formula & space group & case & theory & remark & result \\
\hline
zinc-blende GaAs & F$\bar{4}$3m & Ga-site Mg complexed with Ga-site Sn ($\mathrm{Mg_{Ga}}$–$\mathrm{Sn_{Ga}}$), global-minimum configuration found for each charge state & HSE06 & - & lowest eigenvalue of the elastic dipole tensor in charge state 0 (positive for lattice expansion) 7.7 eV; P$_2$ (q = 0), elastic dipole tensor eigenvalue with P$_1$ ≤ P$_2$ ≤ P$_3$ (positive for expansion) 8.1 eV; largest principal value of the elastic dipole tensor in charge state 0 (positive for lattice expansion) 8.1 eV \\
baddeleyite-type HfO$_2$ & - & O-site S complexed with Hf-site Ti ($\mathrm{S_{O}}$–$\mathrm{Ti_{Hf}}$), global-minimum configuration found for each charge state & HSE06 & the supercell may bias an open shell's anisotropy; not checked against measurements & E$_f$(strained) − E$_f$(unstrained) for q = -2 at E$_F$ = E$_{VBM}$, hydrostatic ΔV/V$_0$ = -1.5% 112 meV; E$_f$(strained) − E$_f$(unstrained) for q = -2 at E$_F$ = E$_{VBM}$, hydrostatic ΔV/V$_0$ = +1.5% -103 meV; ΔE$_{form}$ (-2% biaxial strain, (001) plane, q = -2, E$_F$ at VBM) 737 meV; ΔE$_{form}$ (+2% biaxial strain, (001) plane, q = -2, E$_F$ at VBM) -636 meV; ΔE^f (q = -2, E$_F$ = E$_v$, σ ∥ [100], ε = -1%) 93 meV; ΔE^f (q = -2, E$_F$ = E$_v$, σ ∥ [100], ε = +1%) -97 meV \\
amorphous Si-O-C network in which 9% of the atoms are C and none are H (model stoichiometry Si$_{42}$C$_{10}$O$_{64}$) & - & reaction Si-O + H2S → Si-SH + H-O of one molecule with one Si-O bond, for one representative 1.63 Å Si–O bond, attacked Si coordinated by 4 O, leaving O by 2 Si, Si–O–Si angle 134° & r²SCAN on r²SCAN+rVV10 geometries & barely checked against measurements; the glass is a bond-switching model; probably about 0.2 eV too low, to judge by coupled cluster on molecules & energy of the transition state with respect to the separated reactants (free molecule and glass) 2.81 eV; barrier height from the molecule's lowest-energy configuration adjacent to the bond 2.98 eV \\
As$_2$Se$_3$ with an amorphous structure & - & one H2 molecule, at the bottleneck in one periodic cell, closest contact 2.45 Å between H of the gas and Se of the glass, opening centred 2.31 Å from the nearest atom of the undisturbed structure & r²SCAN+rVV10 & a learned potential made the glass; a lower path may be missing & site-to-site jump distance across the barrier 1.8 Å; largest shift in position of a glass atom from before to after the hop 0.5 Å; energy barrier for that single jump from its higher-energy side at coarser settings 0.04 eV; single-jump E$_a$ from the more stable side (coarser settings) 0.05 eV \\